We ran rev-vdW-DF2 on hexagonal WZnN$_{2}$ (P6$_{3}$mc) and found that its near-Fermi-level density of states (DOS, window half-width ≈ 0.2 eV) is 0.043 states/eV per atom.
We ran AM05 on hexagonal CuNi (P-6m2) (in the PdCu lattice) and found that its near-Fermi-level density of states (DOS, window half-width ≈ 0.2 eV) is 1.292 states/eV per atom, its mean magnitude of the group velocity on the Fermi surface is 2.361 10⁵ m/s, its spin polarization around the Fermi energy is -50.36 % and its highest spin magnetic moment among all atomic sites is 0.290 μ_B.
We ran GGA-PBEsol on Ni2CuGa3 (P-3m1) and found that its near-Fermi-level density of states (DOS, window half-width ≈ 0.2 eV) is 0.300 states/eV per atom, its Hill-averaged shear modulus G$_{H}$ is 41.83 GPa, its polycrystalline Young's modulus (Hill) is 115.3 GPa, its C11 is 246.8 GPa, its C12 is 124.6 GPa and its C13 is 105.3 GPa.
We ran vdW-DF-cx on cubic CdCo$_{3}$N (Pm-3m) and found that its near-Fermi-level density of states (DOS, window half-width ≈ 0.2 eV) is 1.121 states/eV per atom, its spin polarization around the Fermi energy is -50.49 % and its highest spin magnetic moment among all atomic sites is 1.007 μ_B.
We ran r2SCAN meta-GGA on Ga3NAs2 (P3m1) (+2.4% biaxial strain in the (10-10) plane) and found that its near-Fermi-level density of states (DOS, window half-width ≈ 0.2 eV) is 0.080 states/eV per atom, its E$_{strain}$ is 10.20 meV atom⁻¹ and its avg. in-plane stress (+ = tension) is 3.636 GPa.
When hexagonal Ga$_{4}$AlSr (P6/mmm) is calculated with GGA-PBEsol (remark: doubtful), the near-Fermi-level density of states (DOS, window half-width ≈ 0.2 eV) is 0.351 states/eV per atom.
When delafossite CoPdO$_{2}$ (R-3m) ((10-10)-plane biaxial strain: -1.6%) is calculated with HSEsol+SOC, the near-Fermi-level density of states (DOS, window half-width ≈ 0.2 eV) is 0.071 states/eV per atom, the E$_{strain}$ is 9.787 meV atom⁻¹ and the avg. in-plane stress (+ = tension) is -10.22 GPa.
When tetragonal GaMoNbSc (P4mm) ((110)-plane biaxial strain: +0.5%) is calculated with GGA-PBEsol, the near-Fermi-level density of states (DOS, window half-width ≈ 0.2 eV) is 0.689 states/eV per atom, the mean magnitude of the group velocity on the Fermi surface is 3.119 10⁵ m/s, the E$_{strain}$ is 0.555 meV atom⁻¹ and the avg. in-plane stress (+ = tension) is 1.021 GPa.
When trigonal Sc$_{2}$O (P-3m1) is calculated with vdW-DF-cx, the near-Fermi-level density of states (DOS, window half-width ≈ 0.2 eV) is 0.925 states/eV per atom and the mean magnitude of the group velocity on the Fermi surface is 2.410 10⁵ m/s.
We ran PBEsol+SOC on tetragonal Rh$_{6}$TiV (P4/mmm) and found that its near-Fermi-level density of states (DOS, window half-width ≈ 0.2 eV) is 0.689 states/eV per atom.
We ran GGA-PBEsol on VWIrCu (Pmmm) and found that its near-Fermi-level density of states (DOS, window half-width ≈ 0.2 eV) is 0.620 states/eV per atom, its mean magnitude of the group velocity on the Fermi surface is 4.357 10⁵ m/s, its Hill-averaged shear modulus G$_{H}$ is 115.6 GPa, its polycrystalline Young's modulus (Hill) is 304.4 GPa, its intraband plasma frequency ω$_{p}$ (isotropic average) is 5.577 eV and its direction-averaged ρλ is 8.724 10⁻¹⁶ Ω m².
We ran HSE12s+SOC on hexagonal NiTaSi (P-62m) (in the ZrNiSi lattice) and found that its near-Fermi-level density of states (DOS, window half-width ≈ 0.2 eV) is 0.554 states/eV per atom.
When cubic Cu$_{7}$Pd (Fm-3m) is calculated with DFT-LDA, the near-Fermi-level density of states (DOS, window half-width ≈ 0.2 eV) is 0.291 states/eV per atom.
We ran r2SCAN meta-GGA on Ru2Co (P63/mmc) (on the lattice of Fe2Co) and found that its near-Fermi-level density of states (DOS, window half-width ≈ 0.2 eV) is 0.863 states/eV per atom, its spin polarization around the Fermi energy is -0.26 % and its highest spin magnetic moment among all atomic sites is 1.387 μ_B.
We ran HSE06 hybrid DFT on Pd2Si (P-62m) and found that its near-Fermi-level density of states (DOS, window half-width ≈ 0.2 eV) is 0.162 states/eV per atom.
We ran TM on orthorhombic IrTi$_{2}$Si$_{2}$ (Immm) and found that its near-Fermi-level density of states (DOS, window half-width ≈ 0.2 eV) is 0.781 states/eV per atom.
We ran mBEEF on MgRhCuIn (Pmmm) and found that its near-Fermi-level density of states (DOS, window half-width ≈ 0.2 eV) is 0.428 states/eV per atom and its mean magnitude of the group velocity on the Fermi surface is 6.135 10⁵ m/s.
We ran r2SCAN+rVV10 on tetragonal Al$_{5}$Co (P4/mmm) and found that its near-Fermi-level density of states (DOS, window half-width ≈ 0.2 eV) is 0.370 states/eV per atom, its intraband plasma frequency ω$_{p}$ (isotropic average) is 6.615 eV, its intraband plasma frequency ω$_{p}$ (E ∥ ab) is 7.122 eV, its intraband plasma frequency ω$_{p}$ (E ∥ c) is 5.465 eV, its direction-averaged ρλ is 9.974 10⁻¹⁶ Ω m² and its basal-plane ρλ is 8.810 10⁻¹⁶ Ω m².
We ran HSE06 hybrid DFT on tetragonal NbTaSi$_{2}$P$_{2}$ (P4mm) and found that its near-Fermi-level density of states (DOS, window half-width ≈ 0.2 eV) is 0.191 states/eV per atom.
When rhombohedral TaHf$_{2}$CN (R3m) (in the Hf$_{2}$ZrCN lattice) is calculated with r2SCAN meta-GGA, the near-Fermi-level density of states (DOS, window half-width ≈ 0.2 eV) is 0.223 states/eV per atom, the intraband plasma frequency ω$_{p}$ (isotropic average) is 3.298 eV, the intraband plasma frequency ω$_{p}$ (E ∥ ab) is 3.008 eV, the intraband plasma frequency ω$_{p}$ (E ∥ c) is 3.813 eV, the direction-averaged ρλ is 24.51 10⁻¹⁶ Ω m² and the basal-plane ρλ is 28.75 10⁻¹⁶ Ω m².
When RbPBr6 (C2/m) (on the lattice of RbPCl6) is calculated with GGA-PBEsol, the near-Fermi-level density of states (DOS, window half-width ≈ 0.2 eV) is 0.059 states/eV per atom.
When orthorhombic AlTi$_{2}$HfC$_{4}$ (Pmmm) (in the HfZr$_{2}$AlC$_{4}$ lattice) is calculated with HSE06 hybrid DFT, the near-Fermi-level density of states (DOS, window half-width ≈ 0.2 eV) is 0.304 states/eV per atom.
We ran DFT-LDA on hexagonal TiHfAsP (P-6m2) and found that its near-Fermi-level density of states (DOS, window half-width ≈ 0.2 eV) is 0.318 states/eV per atom.
We ran GGA-PBEsol on AlB2-type tungsten diboride and found that its near-Fermi-level density of states (DOS, window half-width ≈ 0.2 eV) is 0.455 states/eV per atom and its mean magnitude of the group velocity on the Fermi surface is 7.305 10⁵ m/s.
We ran vdW-DF-cx on rhombohedral B$_{3}$AlPSb$_{3}$ (R3m) and found that its near-Fermi-level density of states (DOS, window half-width ≈ 0.2 eV) is 0.198 states/eV per atom.
We ran vdW-DF3-opt2 on trigonal Pt$_{2}$LaSrP$_{2}$ (P-3m1) and found that its near-Fermi-level density of states (DOS, window half-width ≈ 0.2 eV) is 0.214 states/eV per atom.
We ran LAK on Nb2SiC (P63/mmc) (on the lattice of Nb2GaC) and found that its near-Fermi-level density of states (DOS, window half-width ≈ 0.2 eV) is 0.519 states/eV per atom.
We ran HSE06 hybrid DFT on hexagonal SnNi$_{3}$ and found that its near-Fermi-level density of states (DOS, window half-width ≈ 0.2 eV) is 0.325 states/eV per atom.
We ran GGA-PBEsol on tetragonal Ru$_{2}$TiY (P4/mmm) and found that its near-Fermi-level density of states (DOS, window half-width ≈ 0.2 eV) is 0.474 states/eV per atom, its mean magnitude of the group velocity on the Fermi surface is 5.938 10⁵ m/s, its Hill-averaged shear modulus G$_{H}$ is 66.33 GPa, its polycrystalline Young's modulus (Hill) is 175.7 GPa, its C11 is 305.9 GPa and its C12 is 89.55 GPa.
When cubic RhPtScMg (F-43m) is calculated with GGA-PBEsol (remark: doubtful), the near-Fermi-level density of states (DOS, window half-width ≈ 0.2 eV) is 0.435 states/eV per atom.
We ran SOGGA11 on MgScCuSn (F-43m) (remark: doubtful) and found that its near-Fermi-level density of states (DOS, window half-width ≈ 0.2 eV) is 0.423 states/eV per atom and its mean magnitude of the group velocity on the Fermi surface is 4.469 10⁵ m/s.
When Zn2InN (R-3m) is calculated with r2SCAN+SOC, the near-Fermi-level density of states (DOS, window half-width ≈ 0.2 eV) is 0.232 states/eV per atom and the mean magnitude of the group velocity on the Fermi surface is 5.904 10⁵ m/s.